crystal	space group	system	functional	remark	result
Pd2InSb	-	(100) film, about 8 Å thick (on the ordered crystal's own axes), with Al for the outermost In	PBE	-	mean nearest-neighbour (NN) spacing 2.661 angstrom; thickness between the outermost atoms 5.416 angstrom; minimum distance d$_{min}$ from a substitution site to any atom in the rest of the slab 2.581 angstrom
KLuF4	R-3m	(11-20) surface, 5.9 Å film	PBEsol	-	mean nearest-neighbour (NN) spacing 2.193 angstrom; film thickness t from the outermost nuclear positions 5.667 angstrom; minimum nearest-neighbour distance 2.055 angstrom
tetragonal Sr$_2$TiSnO$_6$ (100)	I4/m	11.3 Å film	PBE	-	mean nearest-neighbour (NN) spacing 2.058 angstrom; film thickness t from the outermost nuclear positions 10.76 angstrom; minimum nearest-neighbour distance 1.760 angstrom
orthorhombic NbW$_2$Mo$_3$ (010)	Cmm2	9.0 Å film	PBE	-	mean nearest-neighbour (NN) spacing 2.697 angstrom; film thickness t from the outermost nuclear positions 6.894 angstrom; minimum nearest-neighbour distance 2.659 angstrom
hexagonal close-packed Ni (0001)	-	18.1 Å film	PBEsol	-	mean nearest-neighbour (NN) spacing 2.438 angstrom; film thickness t from the outermost nuclear positions 16.02 angstrom; minimum nearest-neighbour distance 2.430 angstrom
tetragonal GeSc$_2$Te$_4$ (100)	I$\bar{4}$m2	5.9 Å film	PBE	-	mean nearest-neighbour (NN) spacing 2.784 angstrom; film thickness t from the outermost nuclear positions 3.757 angstrom; minimum nearest-neighbour distance 2.752 angstrom
fcc Pd (110)	-	6.9 Å film	PBEsol	-	mean nearest-neighbour (NN) spacing 2.662 angstrom; film thickness t from the outermost nuclear positions 5.302 angstrom; minimum nearest-neighbour distance 2.651 angstrom
hexagonal LaY (10$\bar{1}$0)	P6$_3$/mmc	9.6 Å film	PBE	-	mean nearest-neighbour (NN) spacing 3.576 angstrom; film thickness t from the outermost nuclear positions 8.149 angstrom; minimum nearest-neighbour distance 3.571 angstrom
tetragonal BaSi$_2$ (110)	I4$_1$/amd	6.6 Å film	PBE	-	mean nearest-neighbour (NN) spacing 2.678 angstrom; film thickness t from the outermost nuclear positions 5.147 angstrom; minimum nearest-neighbour distance 2.312 angstrom
β-Y$_2$Si$_2$O$_7$ (110)	-	16.3 Å film	PBE	-	mean nearest-neighbour (NN) spacing 1.750 angstrom; film thickness t from the outermost nuclear positions 15.12 angstrom; minimum nearest-neighbour distance 1.627 angstrom
2H-BaMnO$_3$ (11$\bar{2}$0)	P6$_3$/mmc	11.5 Å film	PBE	not the ground state	mean nearest-neighbour (NN) spacing 2.071 angstrom; film thickness t from the outermost nuclear positions 10.85 angstrom; minimum nearest-neighbour distance 1.846 angstrom
ZnSiS3	R3m	sheet, 2 layers	PBE+D3(BJ)	-	mean nearest-neighbour (NN) spacing 2.305 angstrom; thickness between the outermost atoms 14.92 angstrom; average layer spacing d$_{avg}$ 8.938 angstrom
PtCuSn2	P-3m1	(10-10) surface, 10.6 Å film	LDA	-	mean nearest-neighbour (NN) spacing 2.612 angstrom; film thickness t from the outermost nuclear positions 9.218 angstrom; minimum nearest-neighbour distance 2.572 angstrom
Ti3CN2	I4/mmm	(001) surface, 12.7 Å film	PBEsol	-	mean nearest-neighbour (NN) spacing 2.078 angstrom; film thickness t from the outermost nuclear positions 10.71 angstrom; minimum nearest-neighbour distance 2.008 angstrom
half-Heusler LuNiSb (110)	-	4.4 Å film	PBEsol	-	mean nearest-neighbour (NN) spacing 2.510 angstrom; film thickness t from the outermost nuclear positions 2.292 angstrom; minimum nearest-neighbour distance 2.450 angstrom
rhombohedral SnGeSeTe (11$\bar{2}$0)	R3m	19.1 Å film	PBE	-	mean nearest-neighbour (NN) spacing 2.760 angstrom; film thickness t from the outermost nuclear positions 17.09 angstrom; minimum nearest-neighbour distance 2.674 angstrom
rhombohedral Al$_2$NP (11$\bar{2}$0)	R$\bar{3}$m	7.8 Å film	PBEsol	-	mean nearest-neighbour (NN) spacing 2.085 angstrom; film thickness t from the outermost nuclear positions 6.797 angstrom; minimum nearest-neighbour distance 1.932 angstrom
Hf2W2N5	C2/m	(010) surface, 8.5 Å film	PBEsol	-	mean nearest-neighbour (NN) spacing 2.056 angstrom; film thickness t from the outermost nuclear positions 6.697 angstrom; minimum nearest-neighbour distance 1.991 angstrom
orthorhombic ordered Hf$_{0.5}$Zr$_{0.5}$O$_2$ (100)	Cmmm	6.8 Å film	r2SCAN	-	mean nearest-neighbour (NN) spacing 1.987 angstrom; film thickness t from the outermost nuclear positions 6.351 angstrom; minimum nearest-neighbour distance 1.904 angstrom
tetragonal ordered K$_{0.5}$Na$_{0.5}$Au (110)	P4/mmm	5.3 Å film	PBE	-	mean nearest-neighbour (NN) spacing 3.056 angstrom; film thickness t from the outermost nuclear positions 3.010 angstrom; minimum nearest-neighbour distance 2.938 angstrom
Zn2NCl	R3m	sheet, 3 layers	PBE+D3(BJ)	-	mean nearest-neighbour (NN) spacing 2.051 angstrom; thickness between the outermost atoms 16.44 angstrom; average layer spacing d$_{avg}$ 6.475 angstrom
C	R-3m	sheet, 5 layers	rev-vdW-DF2	-	mean nearest-neighbour (NN) spacing 1.423 angstrom; thickness between the outermost atoms 13.66 angstrom; average layer spacing d$_{avg}$ 3.414 angstrom
beta-Sn$_3$N$_4$ (0001)	-	3.4 Å film	PBEsol	-	mean nearest-neighbour (NN) spacing 2.016 angstrom; film thickness t from the outermost nuclear positions 3.026 angstrom; minimum nearest-neighbour distance 2.002 angstrom
hexagonal YTe (11$\bar{2}$0)	P6$_3$/mmc	8.5 Å film	PBE	-	mean nearest-neighbour (NN) spacing 3.022 angstrom; film thickness t from the outermost nuclear positions 6.834 angstrom; minimum nearest-neighbour distance 2.974 angstrom